DFT results

According to B2GP-PLYP-D3(BJ)//ωB97X-D3(BJ), the gas-phase dissociation GeF4(OH2) → GeF3(OH2) + F (remark: not checked against measurements) has a bond cleavage energy at 0 K of 5.21 eV. At the DFT (r2SCAN) level, Zn on Sn's site next to interstitial H in rutile SnO2 (P42/mnm) (charge -1, atom: Zn with 6 O at 1.97 to 2.35 Å, part of the defect) shows a Zn Bader charge q (ground state) of 1.41 e. According to RPBE on r²SCAN+rVV10 geometries, single Cu atom on suspended single-layer 1T-TiS2 with one V_S in the top face (remark: the same calculation in r2SCAN+rVV10 missed its lab check) has a binding energy at the global-minimum site with respect to the free atom, positive if bound of 2.35 eV, a relative energy of the permeation transition state (reference: isolated atom) of -0.96 eV, a lowest-energy-site energy with respect to an adatom on the pristine monolayer of 0.20 eV and a relative energy of the pass-through transition state (zero: adatom on pristine sheet) of 1.59 eV. According to HSE06 (partly with r²SCAN force constants) + T-matrix and Boltzmann transport, Bi replacing In (Bi_{In}) in ZB indium(III) phosphide (charge state q = 0) (remark: the same calculation in r2SCAN missed its lab check; from a small supercell, whose images affect the defect strongly) has a lattice contribution to the thermal conductivity at 300 K with 1 × 10¹⁷ defects per cm³ of 70.1 W m⁻¹ K⁻¹, a 300 K lattice thermal conductivity at a defect density of 1E18 cm-3 of 60.7 W m⁻¹ K⁻¹, a lattice thermal conductivity at 300 K for a defect concentration of 1 × 10¹⁹ cm⁻³ of 40.6 W m⁻¹ K⁻¹, a phonon thermal conductivity at 300 K and a defect density of 1 × 10²⁰ cm⁻³ of 21.5 W m⁻¹ K⁻¹ and a phonon heat conductivity for 1 × 10²¹ defects per cubic centimeter at 300 K of 7.80 W m⁻¹ K⁻¹.